Crystal	Space group	System	Theory	Remark	Result
ScMoB₂	Amm2	-	DFT-r2SCAN	-	density of electronic states g(E) within roughly 0.2 eV on either side of the Fermi level 0.355 states/eV per atom; average electron speed at the Fermi level 4.579 10⁵ m/s; direction-averaged ω_p 4.472 eV; ⟨ρλ⟩ (orientational average) 12.78 10⁻¹⁶ Ω m²
SrTiCl₆	R3̄m	-	DFT-r2SCAN	-	theoretical density 2.208 g/cc; ⟨d_NN⟩ 2.425 angstrom; length of lattice vector a 11.18 angstrom; lattice parameter c 7.263 angstrom; average Cl-site bond length (first coordination sphere) 2.351 angstrom
Ba3SrO3	R3m	-	DFT-r2SCAN	-	heat of formation -2.3 eV per atom
InBSb2	P-4m2	+2% uniaxial strain along [100]	DFT-HSE06	-	cell volume per atom 26 Å^3/atom
LiK₂BiBr₆	R3	-	DFT-r2SCAN	-	average electron effective mass 0.79 m_0
γ-cesium lead iodide	-	-2.4% uniaxial strain along [100], other dimensions held	DFT-PBEsol	-	energy difference ΔE with respect to the unstrained lattice 1.439 meV per atom; longitudinal stress in uniaxial tension (+) or compression (−) -0.465 GPa
CdZn₅S₃Te₃	P3m1	-	DFT-r2SCAN	doubtful: two programs disagree under PBEsol	κ_L,c(300 K) 2.179 W m⁻¹ K⁻¹
ordered Mg₀.₂Cd₀.₆Hg₀.₂Se	R3m	-	r2SCAN0	-	calculated bandgap energy 1.9 eV